Simulation summary

Compound; Space group; Case; Functional; Remark; Result
CdTe; F-43m, No. 216; nitrogen on the tellurium sublattice at the Cd-core 30° Shockley partial dislocation, Burgers vector 1/6⟨112⟩, line along ⟨110⟩, glide plane (111), core structure: glide set, unreconstructed, one defect per 18.5 Å of line; r2SCAN; -; "distance from N to its nearest atom (in the bulk, charge -1) 2.19 Å; Löwdin charge of N (in the bulk, charge -1) -1.52 e"
germanium vacancy (V_Ge) near the interface of SiO2 with (001)-oriented Si0.5Ge0.5 biaxially strained to match silicon; -; 9.0 Å into the Si0.5Ge0.5 from interface 2, at a site bonded to 2 Ge + 2 Si, Fermi level at the VBM of Si0.5Ge0.5, against Ge; r2SCAN; "one site in one model; not checked against measurements"; "formation energy (charge +1) 3.59 eV; formation energy (charge -4) 5.29 eV"
•Si≡Si3 defect near the HfO2/Si(001) interface; -; 0.7 Å into the Si from interface 2, the lower (001) face of Si against HfO2, total charge 0, reaction: Si-H + NH3 → Si-NH2 + H2; r2SCAN; "one path at one site in one model; an end point may not be fully relaxed; the products have a lower arrangement; not checked against measurements"; energy of the final state relative to the neutral passivated site alone and NH3 in the gas -0.57 eV
interstitial H near the interface of SiO2 on relaxed Si0.25Ge0.75(001); -; 0.4 Å into the Si0.25Ge0.75 from interface 1, bonded to 2 Si at charge +1, bonded to 1 Si at charge -1; HSE06; one site in one model; "net spin moment (charge state +1) 0.00 μB; length of the H atom's shortest bond, to Si (charge state +1) 1.609 Å; intrinsic atomic orbital (IAO) charge of the H atom (charge state +1) -0.19 e"
metal-ferroelectric-metal stack of (001)-oriented Pca2_1 Hf0.5Zr0.5O2 and Si-terminated CoSi2(001) at zero bias; -; 8 cation planes thick, ordered alloy, fluorite-type CoSi2 strained to fit the film, abrupt single-domain model, polarization counted from cubic fluorite, with 1/2 F added for each outermost cation at its top interface, polarized toward the top interface; PBEsol on r²SCAN+rVV10 geometries; "not checked against measurements; the electrode is strained by up to 5.1%; includes any change in the interface's reconstruction"; energy change from the stoichiometric interface (relative to F2 at 0 K, uncorrected) -3.24 eV per F added
Ge atom dissolved interstitially in amorphous TiO2; -; mean over cells' lowest sites; PBEsol on r²SCAN geometries; "not checked against measurements; a learned potential made the glass; a charge between them is left out, as it didn't stay on the guest"; transition level above valence band (+4/+2) 2.06 eV
beta-Ga2O3; -; Bi dopant on a Ga site (Bi_{Ga}), on the Ga site with 6 O neighbours at a mean 2.00 Å, net spin 0 μB at charge +2 and 1 μB at charge +1; r2SCAN; such energies were too low in their lab check; "vertical emission energy if radiative (electron capture at charge +2) 0.81 eV; vertical photoionization energy (electron release from charge +1) 2.94 eV"
H-terminated Ge(001)-(2×1); -; "reaction Ge2H6(g) + H* → GeH3* + GeH4(g) (exchange with a surface group; the molecule's Ge atom gives one of its own H atoms to the leaving group, and takes the surface's) at a surface Sn atom next to Ge, 2.56 nm² cell"; r²SCAN+rVV10; -; lower bound on the transition state's imaginary frequency 236 cm-1
amorphous mixed oxide of indium, gallium and zinc in the atomic proportions 1:1:2; -; "In atom (neighbours O at 2.15, 2.16, 2.19, 2.20, 2.33 and 2.60 Å; nearest metal Zn at 3.16 Å; 3.96 Å from the defect) at an O vacancy holding one H (charge 0; as H on metal; the missing O was bonded to 1 In, 1 Ga and 1 Zn; nearest metals In at 2.0 Å, Zn at 2.2 Å, Ga at 2.4 Å, Zn at 3.1 Å and Zn at 3.2 Å)"; r2SCAN; "a learned potential made the glass; it may ionize in a larger cell; this form is never the stable one in HSE06"; "net s spin on the atom (in its PAW sphere) 0.005 electrons; net p spin on the atom (in its PAW sphere) 0.002 electrons; net d spin on the atom (in its PAW sphere) 0.000 electrons"
amorphous mixed oxide of indium, gallium and zinc in the atomic proportions 1:4:1; -; In atom (bonded to 6 O at 2.09 to 2.60 Å), defect-free, quenched sample 4; r2SCAN; "such values missed their lab check, which had only other elements; a learned potential made the glass"; "quadrupole coupling C_Q of ¹¹⁵In 241 MHz; field-gradient asymmetry η 0.44"
gas-phase abstraction Rh(MeCp)(chd) + F → Rh(cyclo[C(CH2)CHCHCHCH])(chd) + HF; -; chd: 1,3-cyclohexadiene; r²SCAN-D4//ωB97X-D3(BJ); the same calculation in ωB97M-V missed its lab check on activation energies; activation enthalpy at 298 K (from separated reactants, doublet path) -194.1 kJ/mol
amorphous Ga-Zn-O with Ga:Zn = 1:2; -; "Zn atom (bonded to 4 O; 3.15 Å from the defect) at an O vacancy (charge +2; the missing O was bonded to 1 Ga and 2 Zn; nearest metals Zn at 2.3 Å, Zn at 2.6 Å, Ga at 2.9 Å, Zn at 3.1 Å and Zn at 3.1 Å)"; HSE06 on r²SCAN geometries; "such values missed their lab check; a learned potential made the glass"; quadrupole coupling C_Q of ⁶⁷Zn 22.7 MHz